First-principles data

r2SCAN meta-GGA run on monoclinic ZrO2 (P21/c), C on O's site next to Ge on Zr's site, charge +2, at a 3-fold site of O, C1 symmetry, local vibrational mode: the 2nd highest of 2 finished: kinetic energy distribution (KED) fraction for the C atom in the defect = 0.63, mode kinetic energy fraction on O at 1.29 Å from the defect's C = 0.28, mode kinetic energy fraction on O at 1.27 Å from the defect's C = 0.09
HSE06 on r²SCAN geometries run on amorphous GaZnO_x (Ga/Zn = 1/5), H atom (neighbours Zn at 1.68 Å (which has 3 O), Zn at 1.68 Å (3 O); nearest O at 2.83 and 2.91 Å) at an O vacancy holding one H (charge 0; as H on metal; the missing O was bonded to 4 Zn; nearest metals Zn at 2.0 Å, Zn at 2.0 Å, Zn at 2.1 Å, Zn at 2.3 Å and Zn at 3.5 Å) (remark: not checked against measurements; a learned potential made the glass; it may ionize in a larger cell; this form is never the stable one in HSE06) finished: ¹H Fermi contact hyperfine coupling = 58.6 MHz, principal ¹H hyperfine coupling constant of least magnitude = 54.2 MHz, ¹H hyperfine interaction along the principal axis of second-strongest coupling = 54.8 MHz, principal hyperfine parameter A_ii of ¹H (largest in magnitude) = 66.7 MHz
r²SCAN on r²SCAN+rVV10 geometries run on siloxane-bridged bare (0001) termination of α-quartz SiO2, N atom (in C2H6N; bonded to 2 C, and to Si of the surface) of the adsorbed product of the step SiMe3(NMe2) → SiMe3* + NMe2*, 0.70 nm⁻² coverage (remark: the product may have lower forms) finished: ground-state Bader charge of N = -1.55 e, Bader charge on core-ionised N, counting the hole's positive charge = -1.33 e, core-hole-induced increase in the adsorbate's Bader electron count (overestimates CT) = 0.20
HSE06 hybrid DFT run on InP (indium(III) phosphide), indium vacancy defect neighboring hydrogen in an interstitial position, charge -1, spin 1/2, about Cs symmetry, nucleus: P with 3 In at 2.56 Å, with the most spin (remark: the isotropic part lacks core polarization) finished: isotropic ³¹P hyperfine coupling constant = 261 MHz, ³¹P anisotropic hyperfine coupling constant b (A∥ = a + 2b) = 238 MHz
RPBE on r²SCAN geometries run on AlIr (Pm-3m), scandium incorporated on the aluminum sublattice (remark: not checked against measurements) finished: defect formation energy of dissolved Sc, chemical potentials fixed by bulk Sc and bulk Al = -0.17 eV
rev-vdW-DF2//r²SCAN+rVV10 run on SnF4(001) slab, reaction Sn* + CH3CN(g) → Sn(CH3CN)* at a top Sn atom (originally bonded to 6 F), cell area 1.65 nm² (remark: not checked against measurements) finished: ΔE of ligand uptake = -1.14 eV
r²SCAN+rVV10 run on AlN with 6.25% cation-site Zr doping compensated by 2.08% cation-site vacancies in the layered-hexagonal (h-BN-type) phase, layers held planar, pinned to the wurtzite polymorph's (0001) surface mesh, biaxial in-plane strain of +1%, cation disorder from a single Al44Zr3N48 SQS (remark: not checked against measurements) finished: energy relative to the wurtzite film = 261.8 meV per formula unit
HSE06 hybrid DFT run on GaN (gallium(III) nitride), aluminum incorporated on the gallium sublattice neighboring fluorine in an interstitial position, charge 0, spin 1/2, about Cs symmetry, nucleus: N with 4 Ga at 1.92 to 1.96 Å, 2.79 Å from the atom with the most spin, mean of 2 alike (remark: this charge is never the stable one) finished: net p-electron spin within the atom's projector augmented-wave sphere = 0.012 electrons
DFT (PBEsol) run on Ni diffusion in bulk hcp Ru (remark: the same calculation in r2SCAN missed its lab check) finished: Ni–V pair migration energy (Ru sites) = 2.16 eV
rev-vdW-DF2//r²SCAN+rVV10 run on (2×1)-reconstructed Ge(100) surface with each dimer atom capped by a single Br, etch step (*Ge)GeBr3 + HBr(g) → *GeH + GeBr4(g) (HBr breaking the last Ge-Ge back bond; once the site has reacted with 2 HBr), in-plane cell area of 1.28 nm² (remark: not checked against measurements; includes the strain of a crowded layer; may include the relief of strain in an etched pit) finished: reaction energy from separated reactants to separated products = -0.78 eV, reaction energy from separated reactants to adsorbed products = -1.22 eV, energy required to desorb the volatile reaction product = 0.45 eV
RPBE//r²SCAN+rVV10 run on RuAl(110) with 4.0 Cl per nm² on the terrace, etch step *RuCl2 + *Cl → RuCl3(g) (the Ru is an adatom, and takes Cl from the terrace), cell area 1.00 nm² (remark: not checked against measurements; its electronic state is in doubt; r2SCAN+rVV10's magnetism here may be an artefact) finished: E_a = 0.84 eV, activation energy of the reverse reaction, measured from an intermediate = 0.19 eV
PBEsol ΔSCF on r²SCAN+rVV10 geometries run on clean NiSi(010) (Pnma setting, b the shortest axis), surface Ni atom (bonded to 4 Si, and to O of the adsorbate; 0.2 Å above the adsorbate-free surface's top heavy atom) beside intact adsorbed Ti(OiPr)4, 0.44 nm⁻² coverage (remark: its lab check passed, but had no case like this; the thin slab distorts; the surface is metastable, as it has a lower form; partly dissociated, with a bond stretched by over 18%; its calibration, in a metal, may not carry over) finished: Ni 2p3/2 BE (vs. E_F, one-point calibration to experiment) = 852.96 eV
HSE06 on r²SCAN geometries run on SiC (silicon carbide) (F-43m), missing carbon atom at the silicon-terminated core of the 90° Shockley partial, Burgers vector 1/6⟨112⟩, line along ⟨110⟩, glide plane (111), core structure: glide set, with the double-period reconstruction, one defect per 12.3 Å of line (remark: the same calculation in r2SCAN missed its lab check in Si) finished: dislocation binding energy of the defect with charge +2, positive if attractive = 1.30 eV, dislocation binding energy of the defect with charge +1, positive if attractive = 1.92 eV, dislocation binding energy of the defect with charge 0, positive if attractive = 2.52 eV
r²SCAN on HSE06 geometries run on cubic yttria (Ia-3), nitrogen incorporated on the oxygen sublattice neighboring an yttrium vacancy defect, charge +1, spin 1/2, on the Y site with 6 O at a mean 2.28 Å, about C1 symmetry, nucleus: Y with 6 O at 2.16 to 2.80 Å, 3.72 Å from the atom with the most spin finished: Voronoi spin population of the atom = 0.003 electrons
r2SCAN meta-GGA run on amorphous In-Ga oxide (In:Ga = 2:1), O atom (bonded to 3 Ga; 3.38 Å from the defect) at interstitial H (charge -1; as a hydroxyl; nearest metals Ga at 2.4 Å, In at 2.7 Å, In at 2.8 Å, Ga at 2.8 Å and In at 3.0 Å) (remark: not checked against measurements; a learned potential made the glass; it may ionize in a larger cell; metals trap two of the electrons, and in HSE06 such forms are almost never as stable as charge +1; without the cell's charged background, about 0.2 eV higher per unit of positive charge; with the core hole its sign may differ) finished: initial-state ΔBE(O 1s) vs. the O mean in the defect-free film = 0.49 eV, defect-induced initial-state shift in the O 1s binding energy of the same atom = 0.04 eV
r²SCAN with half a core hole run on amorphous mixed oxide of indium, gallium and zinc in the atomic proportions 1:1:4, O atom (neighbours Zn at 1.97 Å (which has 4 O), Zn at 1.98 Å (5 O), In at 2.10 Å (6 O), In at 2.27 Å (5 O)), melt-quench model no. 6, without defects, 1 eV smearing, energy calibration from the experimental ZnO peak position (remark: not checked against measurements; a learned potential made the glass) finished: cross section at the 1st of 3 maxima in the O K-edge NEXAFS spectrum = 0.73 Mb, O K-edge absorption cross section at the 2nd of 3 peaks = 1.15 Mb, O K-edge XANES intensity at the top of peak 3 of 3 (as a cross section) = 1.15 Mb
r2SCAN meta-GGA run on Mo (molybdenum) (Im-3m), ordered W-for-Mo substitution (1 per 16 Mo sites), neutral Mo15W supercell, space group Pm-3m, uniaxial tension along [100], transverse stresses relaxed finished: E_strain at tensile strain ε = 15% = 303.4 meV/atom
HSE06 ΔSCF on r²SCAN geometries run on amorphous InZnO_x (In/Zn = 1/2), In atom (with a share of the trapped electrons; neighbours O at 2.15, 2.16, 2.21, 2.34 and 2.35 Å; nearest metal In at 2.86 Å; 2.86 Å from the defect) at interstitial H (charge -1; as a hydroxyl; nearest metals Zn at 2.2 Å, Zn at 2.2 Å, Zn at 2.6 Å, In at 2.7 Å and In at 2.9 Å) (remark: not checked against measurements; a learned potential made the glass; it may ionize in a larger cell; metals trap two of the electrons, and in HSE06 such forms are almost never as stable as charge +1; without the cell's charged background, about 0.2 eV higher per unit of positive charge) finished: In 3d core-level binding energy shift relative to the In average in the defect-free film = -0.51 eV
transition-state theory on RPBE with PBEsol's prefactor run on individual Zr adatom at the Hf(0001) B-step with triangular microfacets (remark: the same calculation in r2SCAN+rVV10 missed its lab check on barriers; the program warned about an electronic state; the prefactor is assumed, and may be tenfold off) finished: push-out rate per path for descending the step at 25 °C = 2.6e+10 s⁻¹, push-out rate per path for descending the step at 100 °C = 5.8e+10 s⁻¹
harmonic transition-state theory on r²SCAN+rVV10//rev-vdW-DF2 run on the reaction SiH3N(CH3)2* → N(CH3)2* + SiH3* on Si-terminated CoSi2(111) precovered with 5.4 Co per nm², 1.12 nm² cell (remark: the same calculation in rev-vdW-DF2 missed its lab check on clean surfaces' barriers; may include the slab's own magnetism; may be too fast, as any rise to the separated fragments isn't counted) finished: log10 of the reactive sticking probability at 300 °C = 0.0
HISS run on near-interface V_Si-H defect at SiO2 on the polar faces of 4H-SiC, 0.7 Å deep in 4H-SiC, interface 1, Si-face (0001) 4H-SiC/SiO2 (remark: one site in one model; a metastable level in HSE06; the passivant doesn't stay bonded at the defect; the defect moves or rebonds away from this site; includes a wider rearrangement of the stack; its depth differs with its charge; a broken-symmetry spin state; the same calculation in HSE06 missed its lab check) finished: defect level (+2/+1) above E_V of 4H-SiC = 1.28 eV
r²SCAN+rVV10 run on As2Se3 glass, reaction Se-Se + HF → Se-F + H-Se of one molecule with one Se-Se bond, at a single 2.35 Å bond chosen to give a low transition state, with the attacked Se bonded to 1 Se and 1 As and the departing Se bonded to 1 Se and 1 As at 92° to the bond (remark: a learned potential made the glass) finished: zero-point correction ΔE_ZPE for the intact molecule adjacent to the bond before reaction (vs. isolated molecule and pristine glass) = 0.04 eV
PBEsol on r²SCAN geometries run on Pt (Fm-3m), Re on Pt's site at the coherent twin boundary on (111) (remark: not checked against measurements; the reference site may not be converged) finished: segregation energy at the site closest to the fault plane (negative = bound) = -0.062 eV
HSE06 ΔSCF on r²SCAN+rVV10 geometries run on monoclinic HfO2(001) hydroxylated to 7.6 bridged OH groups/nm², Hf atom (in C4H13HfN2O; bonded to 2 N and O, and to 3 O of the surface) of the adsorbed product of the step O-Hf(NMe2)3* + H2O → O-Hf(NMe2)2(OH)* + HNMe2 (earlier: Hf(NMe2)4 binds at O-H and loses NMe2 as HNMe2), 0.95 nm⁻² coverage (remark: its lab check passed, but had no case like this; its calibration, in a metal, may not carry over; the product may have lower forms; less sure for a transition metal in a compound) finished: binding energy E_b of the hafnium 4f7/2 level with respect to the vacuum level of the surface without adsorbates (calibrated to one measured line) = 20.78 eV